Task: estimate the HSE06 result for Ta incorporated on the Hf sublattice neighboring Si incorporated on the Hf sublattice (TaHf–SiHf) in monoclinic HfO2 (No. 14) (ground-state structure at each charge state q) (remark: the supercell may bias an open shell's anisotropy; not checked against measurements).
Answer: ε(0/-1) − E_VBM at ΔV/V = -1.5% (hydrostatic) 4.866 eV, ε(0/-1) − E_VBM at ΔV/V = +1.5% (hydrostatic) 4.663 eV, (0/-1) charge transition level above the VBM at -2% biaxial strain in the (001) plane 4.881 eV, Fermi level above E_V at which the stable charge state changes between 0 and -1, at -1% strain under uniaxial stress along [100] 4.840 eV and Fermi level above E_V at which the stable charge state changes between 0 and -1, at +1% strain under uniaxial stress along [100] 4.666 eV

Task: estimate the TASK on r²SCAN geometries result for anatase TiO2 (I41/amd) with Ce on 1.56% of the Ti sites (4.6×10²⁰ cm⁻³) (periodic array of neutral dopants, at the undoped r2SCAN lattice, no spin-orbit coupling) (remark: not checked against measurements).
Answer: doping shift ΔE_v of the lowest-energy component of the split VB edge -0.106 eV, spectral weight w of the lowest-lying state split from the VB edge 9 %, ΔE on doping of the 2nd-lowest split VBM level 0.010 eV and weight of the second-lowest split VBM level in the spectral function 87 %